DFT results

With SCAN+rVV10, we obtain for Ga7AlSe8 [P3m1] a calculated widest gap near the Fermi level of 1.325 eV and a calculated gap between filled and empty levels of 1.325 eV. Calculations on antiperovskite tetramanganese nitride with r²SCAN yield a calculated band gap of 0.00 eV. With DFT-LDA, we obtain for Re substituting for Pb in PbO2 [Pnma] (1 in 8) a density of states within about 0.4 eV of the Fermi level of 0.102 states/eV per atom. Calculations on tungsten-site niobium in WVO4 [P-42_1m] (12.5% Nb) with r²SCAN (remark: doubtful: the cells may be in different spin or electronic states, so their differences needn't come from the stated change) yield a net spin moment of the cell of 23 μB. With r²SCAN, we obtain for a (110) slab of TaNb2Al9 [C2/m] (10.5 Å film) a mean distance to the nearest neighbour of 2.659 Å, a distance between the film's outermost nuclei of 9.242 Å and a shortest distance between two atoms of 2.604 Å. With HSE, we obtain for sulfur-site iodine (site 3 of 3) in Rb2Ag4S3 [C2/m] (1 in 12) a calculated widest gap near the Fermi level of 0.665 eV and a calculated gap between filled and empty levels of 0.000 eV. With rVV10, we obtain for a 2D sheet of Zn2In2S5 [R3m] (2 layers) (remark: doubtful) a work function of 4.02 eV. With DFT-LDA, we obtain for a neutral fluorine interstitial in Mg3CdZn2Se6 [Cm] (36-atom cell, from the pure elements) (remark: doubtful: it includes the strain energy of another functional's geometry) a formation energy of -2.85 eV. With optB86b-vdW, we obtain for Pt2Sn3 [P6_3/mmc] a density of states within about 0.4 eV of the Fermi level of 0.339 states/eV per atom. With PBEsol+SOC, we obtain for americium(III) oxychloride [P4/nmm] a largest spin moment on one atom of 5.627 μB and a largest orbital moment on one atom, in size of 1.490 μB. Calculations on ordered Ba0.5Sr0.5Co2O3 [C2/m] with r²SCAN+rVV10 (remark: doubtful: the cell and its end members may not have kept one structure) yield an energy of mixing from SrCo2O3 and BaCo2O3 in the Cmmm structure of 5.460 meV/atom. With GGA-PBEsol, we obtain for a (110)-oriented slab of BaPdTe (about 11 Å thick (on the ordered crystal's own axes), with Sr for the outermost Ba) an ionization energy of 3.74 eV.